DFT results

La3Pd7B2 (space group R-3m) by r²SCAN => field gradient Vzz (B) -0.19 ×10²¹ V/m², field gradient's asymmetry (B) 0.00, quadrupole coupling size (B) 0.182 MHz, highest NQR line (B) 0.091 MHz
Pu5Si3 (space group I4/mcm, #140) by r²SCAN => mean interband ε2 from 800 to 2500 nm 28
C14H12CdN6O2S2 (space group P21/c, #14) by r2SCAN+rVV10 shifted to the HSE06 gap => onset of direct absorption at 1 per μm 3.51 eV, calculated onset above band gap 0.10 eV, onset of direct absorption at 10 per μm 4.90 eV, direct absorption at 589 nm 0.00 per μm, efficiency of an ideal solar cell 0.5 μm thick by direct absorption 1.2 %
Ba5Ge2Si (space group I4/mcm) by r²SCAN => states at the Fermi level 0.35 per eV per atom